With PBEsol, we obtain for A15 V3Ge a mean linear thermal expansion coefficient at 300 K (full QHA, PBEsol) of 8.1 ×10⁻⁶ K⁻¹ and a proportion of the positive thermal expansion contribution cancelled by negative-Grüneisen phonons at 300 K in PBEsol of 0.00 %.